With vdW-DF-C09, we obtain for a Vac(S)^{0} center (site 4 of 7) in W3VS7Te (P3m1, trigonal) (36-atom host supercell) a N(E) within ~0.4 eV of E_F of 0.241 states/eV per atom, a spin polarization near the Fermi level of -12.32 %, a total spin moment per cell of 1.746 μB and a largest local magnetic moment (spin contribution) of 0.506 μB.

With PBEsol, we obtain for a Zn(Ga) center in Ni2AuGa (P4/mmm, tetragonal) (1-in-8 replacement) (remark: doubtful: the average over energy may be far from the value at the Fermi level itself, and can even change the other way) a N(E) within ~0.4 eV of E_F of 0.747 states/eV per atom.

With WC, we obtain for RhAl3 (P63/mmc) a N(E) within ~0.4 eV of E_F of 0.220 states/eV per atom.

With rVV10, we obtain for 1T-tantalum disulfide a N(E) within ~0.4 eV of E_F of 0.477 states/eV per atom.

With HSEsol, we obtain for a neutral N interstitial in Ti3Rh2NiGaAl2 (Amm2) (27-atom cell) a N(E) within ~0.4 eV of E_F of 0.288 states/eV per atom.

With r2SCAN+SOC, we obtain for ScPtZn (Cmcm, orthorhombic) a N(E) within ~0.4 eV of E_F of 0.450 states/eV per atom.

With r²SCAN, we obtain for a Co(Ta)^{0} center in TaCoSi (Pnma, orthorhombic) (24-atom host supercell) a N(E) within ~0.4 eV of E_F of 0.485 states/eV per atom, a spin polarization near the Fermi level of 3.43 %, a total spin moment per cell of 3.308 μB and a largest local magnetic moment (spin contribution) of 1.686 μB.

With r²SCAN, we obtain for a V(Yb)^{0} center in LiYbW2O8 (P2/c, monoclinic) (48-atom host supercell) a N(E) within ~0.4 eV of E_F of 0.061 states/eV per atom.

With PBEsol, we obtain for a Ni(Pd) center (site 3 of 5) in MnPd14Au (P4/mmm, tetragonal) (1-in-28 replacement) a N(E) within ~0.4 eV of E_F of 1.421 states/eV per atom, a spin polarization near the Fermi level of -2.53 %, a total spin moment per cell of 12.74 μB and a largest local magnetic moment (spin contribution) of 3.975 μB.

With r²SCAN, we obtain for Sn substituting for Ti in Ti4O5 (I4/m) (1 in 16) a N(E) within ~0.4 eV of E_F of 0.445 states/eV per atom.

With LDA, we obtain for a V(Se)^{0} center (site 1 of 2) in Pt2S2SeTe (Cm, monoclinic) (36-atom host supercell) a N(E) within ~0.4 eV of E_F of 0.291 states/eV per atom.

Calculations on a Rh(Ti)^{0} center (next to 8 Ti) in Ti5Rh3 (Im-3m, cubic) (32-atom host supercell) with r²SCAN yield a N(E) within ~0.4 eV of E_F of 0.972 states/eV per atom.